gas-phase dissociative ionization e⁻ + MoF5(NHMe) → MoF5 + NHMe⁺ (rearranged) + 2 e⁻
functional: PBE0-D3(BJ)//ωB97X-D3(BJ)
remark: not checked against measurements
thermochemical threshold energy at 0 K: 8.20 eV

otherwise H-terminated Ge(001)-(2×1), reaction SiH3* + H* → SiH2* + H2(g) (elimination from an adsorbed fragment; the group's H leaves with the other site's H) at the two atoms of one dimer (Ge-SiH3 and Ge-H), 2.56 nm² cell
functional: rev-vdW-DF2//r2SCAN+rVV10
remark: not checked against measurements; a structure isn't fully relaxed; the path's product lies well above the lowest
reaction energy (to the separated products): 2.17 eV
desorption energy of the gaseous product: 0.05 eV